Computed values

Rb2LiMgCl5 (space group P4/mmm) by r²SCAN+rVV10 => formation energy -2.2 eV/atom
KFeF4 (space group Cmc21) by r²SCAN+rVV10 => formation energy -2.8 eV/atom
rhombohedral TiMoH4 (space group R-3m) by r2SCAN => formation energy -0.2 eV/atom
trigonal PbGeTeO6 (space group P312) by r²SCAN+rVV10 => formation energy -1.5 eV/atom
orthorhombic MnVF4 (space group Cmmm) by PBE => formation energy -2.4 eV/atom
rhombohedral thallous hexafluorophosphate (TlPF6) (space group R-3) by r2SCAN => formation energy -2.7 eV/atom
triclinic Na3(HSO4)(SO4)·2H2O (space group P1) by r2SCAN => formation energy -1.6 eV/atom
monoclinic ZnIn2P2 (space group Cm) by r²SCAN+rVV10 => formation energy -0.1 eV/atom
rhombohedral PtSnS (space group R3) by r²SCAN+rVV10 => formation energy -0.7 eV/atom
Tl2Cd2Pt3S6 (space group R-3m) by r²SCAN+rVV10 => formation energy -0.6 eV/atom
Ti3Bi (space group Cmcm), no spin by r2SCAN => formation energy -0.1 eV/atom
tetragonal ThNbAsH (space group P4/nmm) by PBEsol => formation energy -0.8 eV/atom
monoclinic UO2Cl2·H2O (space group P21/m) by r²SCAN+rVV10 => formation energy -2.0 eV/atom; vs measured: formation enthalpy -381.8 kcal/mol for UO2Cl2(H2O) (298 K)
tetragonal K2ReOF4 (space group P4/mmm) by r2SCAN => formation energy -2.6 eV/atom
SnSb3 (space group P-4m2) by r2SCAN => formation energy 0.1 eV/atom
MnI2 (space group P42/nmc) by r²SCAN+rVV10 => formation energy -0.8 eV/atom; vs measured: MnI2 (P-3m1): formation enthalpy -242.7 kJ/mol (298 K)
tetragonal calcium magnesium tungstate (Ca2MgWO6) (space group I4/m) by r2SCAN => formation energy -3.0 eV/atom
tetragonal SiS2 (space group I-42d) by r²SCANh => formation energy -0.8 eV/atom; vs measured: SiS2 (Ibam): formation enthalpy -250.6 kJ/mol (298 K)
hexagonal Mg3W2B10 (space group P6/mmm) by PBE => formation energy -0.2 eV/atom
cubic Nb3Co (space group Pm-3n) by r2SCAN => formation energy 0.0 eV/atom
tetragonal LiTl2AuF6 (space group I4/mmm) by HSE06 => formation energy -1.8 eV/atom
tetragonal magnesium carbodiimide (MgCN2) (space group I-42d) by PBE => formation energy -0.1 eV/atom; vs measured: MgCN2 (R-3m): formation enthalpy -61 kcal/mol (298 K)
CrB-type nickel monoboride by PBE => formation energy -0.2 eV/atom; vs measured: formation enthalpy -46.4 kJ/mol, or -0.24 eV/atom (orthorhombic, 298 K)
trigonal SnGe2Br4 (space group P-3m1) by r²SCAN+rVV10 => formation energy -0.6 eV/atom
trigonal Li7MgMoO6F3 (space group P312) by r2SCAN => formation energy -2.6 eV/atom
tetragonal CaBe2N2 (space group I4/mcm) by r2SCAN => formation energy -1.3 eV/atom
cubic Rb3Rh (space group Fm-3m) by r²SCANh => formation energy 0.6 eV/atom
orthorhombic TlW2O6 (space group Ima2), ISPIN = 1 by r2SCAN => formation energy -2.1 eV/atom
tetragonal Ca4Fe3CrO8 (space group P-42m) by r2SCAN => formation energy -2.3 eV/atom
monoclinic Na3Al2(PO4)3 (space group Cc) by HSE06 => formation energy -2.6 eV/atom
tetragonal BaMg2CdIn (space group I4mm) by r2SCAN => formation energy -0.3 eV/atom
CaHgF4 (space group Cmmm) by HSE06 => formation energy -2.8 eV/atom